Calculations on the (10-10) surface of RhCo2 (space group P-3m1) (9.0 Å film) with PBE yield a total magnetic moment per atom of 1.4 μB per atom.
With HSE06@PBE, we obtain for CuPt-ordered Ga0.5Al0.5As(11-20) surface (space group R3m) (8.0 Å thick layer) an ionisation energy of 5.5 eV.
With r²SCAN, we obtain for a neutral vacant Ge site in lanthanum iridium germanide (LaIr3Ge2) (space group P6/mmm) (relative to the pure elements, supercell of 36 atoms) a formation energy of 2.2 eV.
With optB88-vdW, we obtain for LaNi4Pt intermetallic (space group Cmmm) an E_f of -0.5 eV per atom.
Calculations on half-Heusler TiNiSn(110) surface (8.3 Å thick layer) with PBEsol yield a calculated energy band gap of 0.0 eV.
Calculations on HfTiGe2Si2(110) surface (space group F222) (6.5 Å thick layer) with PBEsol yield a γ_surf of 1.8 J/m².
Calculations on Cu replacing Zn (site 1 of 2) in cadmium zinc telluride (CdZn2Te3) (space group P63mc) (site fraction 1/12) with r²SCAN yield a substitution energy of 1.4 eV.
With HSE06@PBE, we obtain for YZnAsO(100) surface (space group P4/nmm) (4.0 Å thick layer) an electron affinity χ of 3.0 eV.
With PBEsol, we obtain for thenardite-type Ag2SO4(010) surface (5.7 Å thick layer) a γ_surf of 0.2 J/m².
Calculations on a (11-20)-oriented surface of AuCuSnBi intermetallic (space group P3m1) (4.4 Å thick layer) with PBE yield an E_vac − EF of 4.3 eV.
Calculations on a (100)-oriented surface of Ru3Pt intermetallic (space group Imm2) (6.8 Å thick layer) with r²SCAN yield a γ_surf of 3.0 J/m².
With HSE06@PBE, we obtain for a sheet of ZrNCl an ionisation energy of 7.3 eV.
With PBE+D3(BJ), we obtain for a sheet of MgZnCl4 (space group C2/m) (1 layer) an E_f of -1.5 eV per atom.
With PBE0@PBE, we obtain for a (100)-oriented surface of barium tin lead oxide (Ba2SnPbO6) (space group I4/m) (11.8 Å thick layer) an ionisation energy of 7.6 eV.
Calculations on IrPt4 intermetallic (space group I4/m) with MACE-MPA-0 (machine-learned potential) yield a V/N of 15 A^3/atom.
With PBE, we obtain for a (110)-oriented surface of copper telluride (CuTe) (space group Fm-3m) (7.6 Å thick layer) (remark: doubtful: it includes the strain energy of another functional's geometry) a γ_surf of 0.5 J/m².